First-principles data

compound  system  method  remark  result
hydroxylated m-HfO<sub>2</sub>(-111) with terminal and bridging OH coverages of 2.3 and 2.3 nm⁻²  O atom (bonded to H and C, and to Hf of the surface; donating an H bond to O) of intact adsorbed BuOH, surface coverage 0.76 nm⁻²  HSE06 ΔSCF on r²SCAN+rVV10 geometries  its lab check passed, but had no case like this  binding energy E<sub>b</sub> of the oxygen 1s level with respect to the vacuum level of the surface without adsorbates (calibrated to one measured line) 537.94 eV; E<sub>B</sub>(O 1s) − E<sub>B</sub>(substrate O 1s) 2.75 eV
Si<sub>3</sub>N<sub>4</sub>(0001) (β phase, NH<sub>2</sub>: 6.0 nm⁻², NH: 6.0 nm⁻²)  O atom (in O2; bonded to O, and to Si of the surface; accepting an H bond from N) of reacted O3 (split into O2 (on Si) and H2NO (with NH2 from the slab, with no bond to the surface)), surface coverage 0.67 nm⁻²  PBEsol ΔSCF on r²SCAN+rVV10 geometries  its lab check passed, but had no case like this; other products may be lower; less sure, as electrons probably drifted into a level that the hole pulls down  binding energy E<sub>b</sub> of the oxygen 1s level with respect to the vacuum level of the surface without adsorbates (calibrated to one measured line) 536.84 eV
α-cristobalite SiO<sub>2</sub>(101) surface with 4.9 single silanol groups per nm²  surface O atom (bonded to Si, and to In of the adsorbate; 0.1 Å above the adsorbate-free surface's top heavy atom; one of 2 alike) beside reacted In(NMe2)3 (turned into C6H20InN3 (with H2 from the slab, on O)), surface coverage 0.61 nm⁻²  HSE06 ΔSCF on r²SCAN+rVV10 geometries  its lab check passed, but had no case like this; other products may be lower  binding energy E<sub>b</sub> of the oxygen 1s level with respect to the vacuum level of the surface without adsorbates (calibrated to one measured line) 535.99 eV; E<sub>B</sub>(O 1s) − E<sub>B</sub>(substrate O 1s) -1.97 eV
bare amorphous Al2O3  O atom (bonded to O and Al of the surface) of adsorbed atomic O, coverage 0.90 per nm²  PBEsol ΔSCF on r²SCAN+rVV10 geometries  one small patch, and a learned potential made the glass; less sure, as electrons probably drifted into a level that the hole pulls down  binding energy E<sub>b</sub> of the oxygen 1s level with respect to the vacuum level of the surface without adsorbates (calibrated to one measured line) 537.31 eV; E<sub>B</sub>(O 1s) − E<sub>B</sub>(substrate O 1s) 0.42 eV
hydroxyl-terminated wurtzite ZnO(0001) with bridging OH at a surface density of 5.6 nm⁻²  surface O atom (bonded to H and 2 Zn; accepting an H bond from O; 0.2 Å above the adsorbate-free surface's top heavy atom; one of 2 alike) beside reacted InMe3 (split into C2H6In (on O) and CH3 (on Zn)), surface coverage 0.92 nm⁻²  r²SCAN ΔSCF on r²SCAN+rVV10 geometries  its lab check passed, but had no case like this; the slab has an unscreened polarization field; the slab's own field lowers the top's lines by roughly 0.2 eV against the substrate's; other products may be lower  binding energy E<sub>b</sub> of the oxygen 1s level with respect to the vacuum level of the surface without adsorbates (calibrated to one measured line) 534.53 eV; E<sub>B</sub>(O 1s) − E<sub>B</sub>(substrate O 1s) 1.25 eV; initial-state component of the O 1s binding energy shift with respect to the substrate line 0.22 eV
pristine GaAs (110) facet  O atom (bonded to Mo, and to Ga of the surface; one of 2 alike) of intact adsorbed MoO2Cl2, surface coverage 0.74 nm⁻²  r²SCAN ΔSCF on r²SCAN+rVV10 geometries  its lab check passed, but had no case like this; less sure, as electrons probably drifted into a level that the hole pulls down  binding energy E<sub>b</sub> of the oxygen 1s level with respect to the vacuum level of the surface without adsorbates (calibrated to one measured line) 536.03 eV
gaseous tert-butanol (tBuOH)  O atom (bonded to H and C), isolated molecular species  PBEsol ΔSCF on r²SCAN+rVV10 geometries  -  vacuum-referenced O 1s core-level binding energy calibrated against one experimental peak 538.34 eV; ΔBE(O 1s) vs. gas-phase H<sub>2</sub>O (reference O bonded to 2 H) -1.56 eV
bare Ru(0001) surface  O atom (bonded to C and Al, and to Ru of the surface) of intact adsorbed AlMe2(OiPr), surface coverage 0.99 nm⁻²  RPBE ΔSCF on r²SCAN+rVV10 geometries  its lab check passed, but had no case like this; at best metastable, as a reacted form is lower  O 1s BE (vs. E<sub>F</sub>, one-point calibration to experiment) 531.37 eV
Mo(110)–amorphous Al<sub>2</sub>O<sub>3</sub>–Mo(110) junction with O added at an areal density of 6.2 nm⁻²  O atom (bonded to 2 Al at 1.86 to 1.91 Å and 2 Mo at 2.10 to 2.37 Å; 1.7 Å into the amorphous Al2O3 from the electrode's outer plane) in a stack  PBEsol ΔSCF on r²SCAN geometries  atoms' shifts narrowly missed their lab check; one small model of the interface; the stack has a lower, rebuilt form; the oxide's binding energies are probably too high  O 1s BE (vs. E<sub>F</sub>, calibrated to one measured line) 530.93 eV
bare W(110)  O atom (bonded to H and C, and to W of the surface; donating an H bond to O) of intact adsorbed hexafluoroacetylacetone (enol), coverage 0.88 per nm²  PBEsol ΔSCF on r²SCAN+rVV10 geometries  its lab check passed, but had no case like this  O 1s BE (vs. E<sub>F</sub>, one-point calibration to experiment) 532.90 eV
bare Mo(110)  O atom (in CO; bonded to C, and to 2 Mo of the surface) of the adsorbed product of the step Ru(dmbd)(CO)3 → Ru(dmbd)(CO)2* + CO* (dmbd = 2,3-dimethylbutadiene), coverage 0.89 per nm²  r²SCAN ΔSCF on r²SCAN+rVV10 geometries  its lab check passed, but had no case like this; the product may have lower forms  O 1s BE (vs. E<sub>F</sub>, one-point calibration to experiment) 531.59 eV
bare a-InGaZnO<sub>4</sub>  surface O atom (bonded to Ga and In, and to Al of the adsorbate; 0.1 Å below the adsorbate-free surface's top heavy atom) beside intact adsorbed AlMe3, surface coverage 0.86 nm⁻²  r²SCAN ΔSCF on r²SCAN+rVV10 geometries  its lab check passed, but had no case like this; one small patch, and a learned potential made the glass; at best metastable, as a reacted form is lower  binding energy E<sub>b</sub> of the oxygen 1s level with respect to the vacuum level of the surface without adsorbates (calibrated to one measured line) 536.56 eV; E<sub>B</sub>(O 1s) − E<sub>B</sub>(substrate O 1s) 0.52 eV; initial-state component of the O 1s binding energy shift with respect to the substrate line 0.07 eV; ΔBE_final(O 1s) vs. substrate peak 0.45 eV
bare (100)-oriented silicon surface with asymmetric dimers in a primitive (2×2) pattern  O atom (bonded to C) of intact adsorbed CO2, surface coverage 0.85 nm⁻²  HSE06 ΔSCF on r²SCAN+rVV10 geometries  less sure, as electrons probably drifted into a level that the hole pulls down  binding energy E<sub>b</sub> of the oxygen 1s level with respect to the vacuum level of the surface without adsorbates (calibrated to one measured line) 536.05 eV
pristine MgO (100) facet  surface O atom (bonded to 4 Mg, and to Si of the adsorbate; 0.5 Å above the adsorbate-free surface's top heavy atom) beside reacted SiMe3Cl (split into C3H9Si (on O) and Cl (on Mg)), surface coverage 0.71 nm⁻²  PBEsol ΔSCF on r²SCAN+rVV10 geometries  its lab check passed, but had no case like this; other products may be lower  binding energy E<sub>b</sub> of the oxygen 1s level with respect to the vacuum level of the surface without adsorbates (calibrated to one measured line) 535.91 eV; E<sub>B</sub>(O 1s) − E<sub>B</sub>(substrate O 1s) 1.87 eV
Ir(111) with a quarter monolayer of O adsorbed at fcc hollows in a (2×2) pattern  surface O atom (bonded to S of the adsorbate; 1.5 Å above the adsorbate-free surface's top heavy atom) beside reacted SF4 (split into F2OS (with O from the slab, on Ir) and 2 × F (on Ir)), surface coverage 0.98 nm⁻²  r²SCAN ΔSCF on r²SCAN+rVV10 geometries  its lab check passed, but had no case like this; other products may be lower  O 1s BE (vs. E<sub>F</sub>, one-point calibration to experiment) 531.17 eV
pristine RuAl (110) facet  O atom (bonded to S, and to Al of the surface) of intact adsorbed SO2, surface coverage 1.00 nm⁻²  PBEsol ΔSCF on r²SCAN+rVV10 geometries  its lab check passed, but had no case like this  O 1s BE (vs. E<sub>F</sub>, one-point calibration to experiment) 530.35 eV
(001)Si/SiO<sub>2</sub> structure (model no. 4)  mean line of the regular O atoms inside the amorphous SiO2 in a stack  HSE06 ΔSCF  one small model of the interface  XPS binding energy of O 1s from the silicon valence-band edge, calibrated to a single measured peak 532.27 eV
gaseous nitric acid (HNO3)  O atom (bonded to H and N), isolated molecular species  RPBE ΔSCF on r²SCAN+rVV10 geometries  -  vacuum-referenced O 1s core-level binding energy calibrated against one experimental peak 540.98 eV; ΔBE(O 1s) vs. gas-phase H<sub>2</sub>O (reference O bonded to 2 H) 1.08 eV
clean C54-TiSi<sub>2</sub>(001) slab  O atom (bonded to Si and Ti of the surface) of adsorbed atomic O, surface coverage 0.64 nm⁻²  r²SCAN ΔSCF on r²SCAN+rVV10 geometries  its lab check passed, but had no case like this; the thin slab distorts; the surface is metastable, as it has a lower form  O 1s BE (vs. E<sub>F</sub>, one-point calibration to experiment) 529.89 eV
bare bixbyite In2O3(111)  surface O atom (bonded to 2 In, and to Hf of the adsorbate; 0.3 Å above the adsorbate-free surface's top heavy atom) beside the adsorbed product of the step HfCl4 → HfCl3* + Cl*, coverage 0.56 per nm²  HSE06 ΔSCF on r²SCAN+rVV10 geometries  its lab check passed, but had no case like this; the product may have lower forms  binding energy E<sub>b</sub> of the oxygen 1s level with respect to the vacuum level of the surface without adsorbates (calibrated to one measured line) 534.91 eV; E<sub>B</sub>(O 1s) − E<sub>B</sub>(substrate O 1s) 0.00 eV
SiO<sub>2</sub>/strained-Si<sub>0.5</sub>Ge<sub>0.5</sub>(001) (in-plane lattice constant of Si)  mean line of the regular O atoms inside the amorphous SiO2 in a stack  PBEsol ΔSCF on HSE06 geometries  one small model of the interface; the alloy is an ordered stand-in  E<sub>B</sub>(O 1s) vs. Si<sub>0.5</sub>Ge<sub>0.5</sub> VBM, calibrated on one measured line 533.27 eV
amorphous ZrO2 between TiN(001) electrodes  O atom (bonded to 4 Zr at 2.05 to 2.50 Å; 4.4 Å into the amorphous ZrO2 from the electrode's outer plane) in a stack  PBEsol ΔSCF on r²SCAN geometries  atoms' shifts narrowly missed their lab check; one small model of the interface; the stack has a lower, rebuilt form; the oxide's binding energies are probably too high  O 1s BE (vs. E<sub>F</sub>, calibrated to one measured line) 530.57 eV
(-111)-oriented monoclinic ZrO<sub>2</sub> after surface hydroxylation (4.5 × 10¹⁴ OH/cm² in bridging sites)  surface O atom (bonded to 3 Zr, and to Cl of the adsorbate; 0.8 Å below the adsorbate-free surface's top heavy atom) beside reacted ClF3 (split into ClF (on O) and 2 × F (on Zr)), surface coverage 0.75 nm⁻²  PBEsol ΔSCF on r²SCAN+rVV10 geometries  its lab check passed, but had no case like this; other products may be lower  binding energy E<sub>b</sub> of the oxygen 1s level with respect to the vacuum level of the surface without adsorbates (calibrated to one measured line) 536.19 eV; E<sub>B</sub>(O 1s) − E<sub>B</sub>(substrate O 1s) 1.36 eV
monoclinic HfO2(010) between Mo(110) electrodes with 5.6 more O per nm²  O atom (bonded to 3 Hf at 2.03 to 2.15 Å; 3.9 Å into the monoclinic HfO2(010) from the electrode's outer plane) in a stack  LAK ΔSCF on r²SCAN geometries  atoms' shifts narrowly missed their lab check; one small model of the interface; the oxide's binding energies are probably too high  O 1s BE (vs. E<sub>F</sub>, calibrated to one measured line) 530.63 eV
stack of HfO<sub>2</sub> (monoclinic, (010) orientation) between TiN(001) electrodes with its oxygen content raised by 3.7 atoms/nm²  O atom (bonded to 1 Ti at 1.97 Å and 3 Hf at 2.10 to 2.82 Å; 3.1 Å from the defect's centre; 2.1 Å into the monoclinic HfO2(010) from the electrode's outer plane) at an N vacancy (in the electrode's outer plane) in a stack  PBEsol ΔSCF on r²SCAN geometries  atoms' shifts narrowly missed their lab check; one small model of the interface; the oxide's binding energies are probably too high  O 1s BE (vs. E<sub>F</sub>, calibrated to one measured line) 530.55 eV
orthorhombic Hf0.5Zr0.5O2 between TiN(111) electrodes with 5.6 more O per nm²  O atom (bonded to 3 Ti at 2.17 to 2.27 Å and 2 Zr at 2.18 to 2.43 Å; 3.3 Å from the defect's centre; 1.4 Å outside the electrode's outer plane that the polarization points away from) at Cl on O's site (1.6 Å into the orthorhombic Hf0.5Zr0.5O2 from the electrode's outer plane that the polarization points away from) in a stack  PBEsol ΔSCF on r²SCAN geometries  atoms' shifts narrowly missed their lab check; one small model of the interface; the oxide has a head-to-head domain wall; the oxide's binding energies are probably too high  O 1s BE (vs. E<sub>F</sub>, calibrated to one measured line) 531.65 eV
monoclinic HfO2(010) between W(110) electrodes  O atom (bonded to 2 Hf at 2.08 to 2.18 Å and 2 W at 2.18 to 2.22 Å; 1.7 Å into the monoclinic HfO2(010) from the electrode's outer plane) in a stack  PBEsol ΔSCF on r²SCAN geometries  atoms' shifts narrowly missed their lab check; one small model of the interface; the oxide's binding energies are probably too high  O 1s BE (vs. E<sub>F</sub>, calibrated to one measured line) 531.47 eV
AlN(10-10), with one OH on each top Al and one H on each top N  surface O atom (bonded to H and Al, and to Hf of the adsorbate; donating an H bond to O; level with the adsorbate-free surface's top heavy atom; one of 2 alike) beside intact adsorbed HfCl4, coverage 1.08 per nm²  HSE06 ΔSCF on r²SCAN+rVV10 geometries  its lab check passed, but had no case like this; the surface is metastable, as it has a lower form  binding energy E<sub>b</sub> of the oxygen 1s level with respect to the vacuum level of the surface without adsorbates (calibrated to one measured line) 537.03 eV
bare Rh(111)  O atom (in OS; bonded to S) of reacted SOCl2 (split into OS (on Rh) and 2 × Cl (on Rh)), coverage 1.01 per nm²  r²SCAN ΔSCF on r²SCAN+rVV10 geometries  other products may be lower  O 1s BE (vs. E<sub>F</sub>, one-point calibration to experiment) 529.82 eV